Calculated properties

Formula & Space group & Case & Theory & net spin moment [Bohr magnetons per atom] & measured \\
\hline
Co2 Ga1 Hf1 & #225 & - & DFT-r2SCAN & 0.25 & saturation moment per atom 0.135 μB (at 4.2 or 5 K) \\
Co2 Ge4 Nb3 & #12 & on the lattice of Co2Hf3Ge4 & DFT-HSE06 & 0.25 & - \\
Se8 Sn3 V1 & #10 & - & DFT (LDA) & 0.06 & - \\
Co9 Fe1 Pt2 & #156 & +1% biaxial strain in the (11-20) plane & DFT-PBEsol & 1.52 & - \\
CsCl-type CoSi & - & -4.5% biaxial strain in the (001) plane, other dimensions held & r2SCAN-L & 0.29 & - \\
SrFeSb2O6 & R3 & - & PBEsol+SOC & 0.40 & - \\
TlNiAlF6 & P312 & +3.6% biaxial strain in the (0001) plane & PBEsol+SOC & 0.22 & - \\
C$_{10}$H$_{24}$N$_{2}$NiO$_{6}$ & #5 & at 1 GPa & vdW-DF-cx & 0.05 & - \\
Al1 Mn1 & #221 & +0.5% biaxial strain in the (110) plane & DFT-HSE06 & 1.79 & - \\
Au2 Ce1 Si2 & #139 & - & HISS & 0.22 & - \\
Al6 Mn1 Sn2 & #189 & - & DFT-r2SCAN & 0.08 & - \\
Cr1 Ga1 & #221 & -1.6% uniaxial strain along [111] & AM05 & 0.00 & - \\